Simulation summary

ordered Sn0.5Ge0.5S2, 2D sheet, -1% uniaxial strain in its plane, at right angles to a shortest lattice vector; DFT-PBE; resulting in-plane strain in the transverse direction 0.277 %
HfSnS2Te2, 2D sheet, -1.5% uniaxial strain in its plane, at right angles to a shortest lattice vector; DFT-PBEsol; resulting in-plane strain in the transverse direction 0.462 %